According to r²SCAN, AgBiO2 [C2/m] has a formation energy of -0.8 eV per atom.